| Crystal | Space group | System | Functional | Result |
|---|---|---|---|---|
| trigonal WMoTe2Se2 | P3m1, #156 | - | r²SCAN+rVV10 | gravimetric heat capacity at constant volume (298 K) 0.202 J g⁻¹ K⁻¹ |
| CaMgP2O7 | P-1 | - | DFT-r2SCAN | max. polar LO freq. 1246 cm^-1 |
| monoclinic NiRuSe4 | P2_1/c, #14 | temperature: 300 K | DFT-r2SCAN | median MFP of heat-carrying phonons 33 nm; median group velocity of heat-carrying phonons 2.6 km s⁻¹; median lifetime of heat-carrying phonons 14 ps |
| orthorhombic Mg30MnFeO32 | Pmmm, #47 | temperature: 300 K | r²SCAN+U | 50% quantile of the κL-weighted phonon frequency distribution 75 cm^-1; 90% quantile of the κL-weighted phonon frequency distribution 309 cm^-1 |
| orthorhombic Ag3PS4 | Pmn2_1, #31 | conduction electrons | HSE06 with spin–orbit coupling | Seebeck coefficient S at T = 300 K and doping concentration 1e+18 cm⁻³ -317 μV K⁻¹; Seebeck coefficient S at T = 300 K and doping concentration 1e+19 cm⁻³ -138 μV K⁻¹; Seebeck coefficient S at T = 300 K and doping concentration 1e+20 cm⁻³ -38 μV K⁻¹ |
| tetragonal Cs4Mn2PdF12 | I4_1/amd, #141 | temperature: 300 K | r²SCAN+U | 50% quantile of the κL-weighted phonon frequency distribution 30 cm^-1; 90% quantile of the κL-weighted phonon frequency distribution 153 cm^-1 |
| ε-Fe3Ge | - | - | DFT-r2SCAN | √⟨u²⟩ per Cartesian component for Fe at 298 K 0.079 Å; √⟨u²⟩ per Cartesian component for Ge at 298 K 0.074 Å |
| trigonal Li2ThP2 | P-3m1, #164 | - | DFT-r2SCAN | √⟨u²⟩ per Cartesian component for Li at 298 K 0.122 Å; √⟨u²⟩ per Cartesian component for Th at 298 K 0.074 Å; √⟨u²⟩ per Cartesian component for P at 298 K 0.082 Å |